Calculated properties

According to r2SCAN, B on Mg's site next to Ga on Mg's site in MgO in Fm-3m (charge 0) (remark: such values missed their lab check, which had only other elements) has an initial-state Mg 2p binding-energy shift from the perfect crystal (mean over 2 atoms 2.6 Å from the defect's centre) of 0.29 eV and an initial-state Mg 2p binding-energy shift from the perfect crystal (mean over 2 atoms 2.7 Å from the defect's centre) of 0.11 eV.